DFT results

Calculations on ZrTiCr4 in F-43m with DFT (r2SCAN) yield a real relative permittivity (n² − k²) at 633 nm of 0.03 and an imaginary relative permittivity (2nk) at 633 nm of 33.

Calculations on Pt2AuBi4 in No. 227 with r2SCAN+rVV10 yield a real relative permittivity (n² − k²) at 633 nm of 4.7 and an imaginary relative permittivity (2nk) at 633 nm of 29.

With DFT (r2SCAN), we obtain for CaCu5-type NdPt5 a real relative permittivity (n² − k²) at 633 nm of -7.4 and an imaginary relative permittivity (2nk) at 633 nm of 25.

Calculations on Sc6IrSb2 in No. 189 with DFT (r2SCAN) yield a real relative permittivity (n² − k²) at 633 nm of 0.61 and an imaginary relative permittivity (2nk) at 633 nm of 11.

With DFT (r2SCAN), we obtain for Sr3Pt7Ag2 in No. 166 a real relative permittivity (n² − k²) at 633 nm of -7.8 and an imaginary relative permittivity (2nk) at 633 nm of 23.

Calculations on Y3Ag2Ga4 in No. 12 with DFT (r2SCAN) yield a real relative permittivity (n² − k²) at 633 nm of -3.1 and an imaginary relative permittivity (2nk) at 633 nm of 17.

With DFT (r2SCAN), we obtain for YHf3Rh4 in No. 166 a real relative permittivity (n² − k²) at 633 nm of -2.6 and an imaginary relative permittivity (2nk) at 633 nm of 17.

With DFT (r2SCAN), we obtain for MoNi2Ir in Pnma a real relative permittivity (n² − k²) at 633 nm of 11 and an imaginary relative permittivity (2nk) at 633 nm of 46.

With DFT (r2SCAN), we obtain for LaRhPdSn2 in No. 129 a real relative permittivity (n² − k²) at 633 nm of -3.9 and an imaginary relative permittivity (2nk) at 633 nm of 17.

Calculations on ordered Sn2.5Ge0.5Sb2 in No. 139 with r2SCAN+rVV10 yield a real relative permittivity (n² − k²) at 633 nm of -37 and an imaginary relative permittivity (2nk) at 633 nm of 23.

Calculations on YPd7Sb2 in No. 139 with DFT (r2SCAN) yield a real relative permittivity (n² − k²) at 633 nm of -1.2 and an imaginary relative permittivity (2nk) at 633 nm of 27.

With r2SCAN+rVV10, we obtain for CsHgCl2 in No. 139 a real relative permittivity (n² − k²) at 633 nm of 5.2 and an imaginary relative permittivity (2nk) at 633 nm of 2.3.